Within PBEsol, the band of the Si-O stretch of OH bonded to Si (mixed with the bend of OH bonded to Si; motion of the slab's own bonds; the lower in wavenumber of 2 such; 2 modes per cell) at the reacting site before the step O-MoCl4* + BEt3 → O-MoEtCl3* + BEt2Cl (earlier: MoCl5 binds at O-H and loses Cl as HCl) on α-cristobalite SiO₂(101) surface with 4.9 single silanol groups per nm² (in-plane cell area of 1.6 nm²) (remark: not checked against measurements) is found to have an infrared intensity (per cell, field normal to the surface) of 39 km/mol.
The band of the symmetric P-H stretch of PH2 bonded to Si (one mode per cell) at the reacting site after the step PH3(g) → PH2* + H* (at two neighbouring top atoms (bare Si and bare Si)) on Si(111) surface with all other sites capped by H (in-plane cell area of 1.2 nm²) was studied in r2SCAN+rVV10 (remark: not checked against measurements; the product may have lower forms), where its infrared intensity (per cell, field normal to the surface) equals 2.6 km/mol.